| Compound | Space group | System | Functional | Mean radial shift ⟨Δr⟩ of the defect's first neighbours (negative if inward) [Å] | Largest atomic shift in the host crystal [Å] |
|---|---|---|---|---|---|
| C6CoCs2LiN6 | Fm-3m | neutral missing Cs atom, 32-site supercell | DFT (r2SCAN) | 0.025 | 0.084 |